free-standing (101) slab of tetragonal (P42/nmc) Hf0.5Zr0.5O2 with 6 cation layers, indexed on a 3.6 × 3.6 × 5.2 Å cell, Hf and Zr in alternate planes, with 2 H2O taken up on each face, doped with 2 La for Hf and 1 O vacancy per 45 Å² cell, dopants in the middle layers by r2SCAN+rVV10 (remark: not checked against measurements; the doped film is only metastable) -> solution energy (taking up hexagonal La2O3 and giving off monoclinic HfO2) -0.014 eV per La